Calculated properties

Q: What does learned potential, on a structure that it relaxed and DFT didn't give for the (2-1-11) surface of Fe2Pd7 (P-31m) (slab: large)?
A: The machine-learning force field (MLFF) adsorption energy ΔE_ads of O at a geometry relaxed only with the MLFF is 0.37 eV.

Task: estimate the learned potential, on a structure that it relaxed and DFT didn't result for Ti3BeGe4Sb2(001) (P4/nmm) (slab: large).
Answer: machine-learning force field (MLFF) adsorption energy ΔE_ads of O at a geometry relaxed only with the MLFF 0.18 eV, machine-learning force field (MLFF) adsorption energy ΔE_ads of F at a geometry relaxed only with the MLFF -0.10 eV and oxygen adsorption energy minus fluorine adsorption energy from a machine-learning force field (MLFF), on an MLFF-optimised structure not optimised by DFT 0.28 eV

Task: estimate the learned potential, on a structure that it relaxed and DFT didn't result for TaWSb(001) (P4/nmm) (slab: large).
Answer: machine-learning force field (MLFF) adsorption energy ΔE_ads of O at a geometry relaxed only with the MLFF 1.43 eV

Q: What does learned potential, on a structure that it relaxed and DFT didn't give for ZrTaS(001) (P4/nmm) (slab: large)?
A: The machine-learning force field (MLFF) adsorption energy ΔE_ads of O at a geometry relaxed only with the MLFF is 1.28 eV.

Q: What does learned potential, on a structure that it relaxed and DFT didn't give for ScZr23N32(100) (Pm) (slab: large)?
A: The machine-learning force field (MLFF) adsorption energy ΔE_ads of O at a geometry relaxed only with the MLFF is 1.11 eV.

Q: What does learned potential, on a structure that it relaxed and DFT didn't give for FeNi2Te(001) (I4/mmm) (slab: large)?
A: The machine-learning force field (MLFF) adsorption energy ΔE_ads of O at a geometry relaxed only with the MLFF is 2.97 eV.

Q: What does learned potential, on a structure that it relaxed and DFT didn't give for Pt8AlSnGe6(011) (Pm) (slab: large)?
A: The machine-learning force field (MLFF) adsorption energy ΔE_ads of O at a geometry relaxed only with the MLFF is 0.48 eV.

Task: estimate the learned potential, on a structure that it relaxed and DFT didn't result for GaSbTe2(101) (Pnma).
Answer: machine-learning force field (MLFF) adsorption energy ΔE_ads of O at a geometry relaxed only with the MLFF 0.28 eV

Task: estimate the learned potential, on a structure that it relaxed and DFT didn't result for LuScAs2(10-17) (R-3m) (slab: large).
Answer: machine-learning force field (MLFF) adsorption energy ΔE_ads of O at a geometry relaxed only with the MLFF -0.46 eV

Task: estimate the learned potential, on a structure that it relaxed and DFT didn't result for Ba4InAs3Te(110) (Cmmm).
Answer: machine-learning force field (MLFF) adsorption energy ΔE_ads of O at a geometry relaxed only with the MLFF -0.13 eV, machine-learning force field (MLFF) adsorption energy ΔE_ads of S at a geometry relaxed only with the MLFF -1.29 eV and oxygen adsorption energy minus sulfur adsorption energy from a machine-learning force field (MLFF), on an MLFF-optimised structure not optimised by DFT 1.15 eV

Task: estimate the learned potential, on a structure that it relaxed and DFT didn't result for the (010) surface of Ga2SbAs (Pna21).
Answer: machine-learning force field (MLFF) adsorption energy ΔE_ads of O at a geometry relaxed only with the MLFF 0.89 eV, machine-learning force field (MLFF) adsorption energy ΔE_ads of S at a geometry relaxed only with the MLFF -0.30 eV and oxygen adsorption energy minus sulfur adsorption energy from a machine-learning force field (MLFF), on an MLFF-optimised structure not optimised by DFT 1.19 eV

Task: estimate the learned potential, on a structure that it relaxed and DFT didn't result for FePtAl2(111) (P4/mmm) (slab: large).
Answer: machine-learning force field (MLFF) adsorption energy ΔE_ads of O at a geometry relaxed only with the MLFF -1.36 eV